PBEsol predicts that Fe5Co4Ni (P4/mmm) has an average volume per atom of 11 A^3/atom.

LDA predicts that a neutral Cu vacancy in Cu4TiP2As2 (P4/mmm) (36-atom cell) has a DOS within ~0.4 eV of E$_{F}$ of 0.490 states/eV per atom.